formula; space group; functional; enthalpy of formation [eV per atom]
RuPdAl2; #225; revTPSS; -0.80
InHf4N4; #87; DFT-PBEsol; -1.35
Rh3Sb; #139; MS-PBEl; -0.23
Sn4O2F2IBr; #35; DFT (r2SCAN); -1.49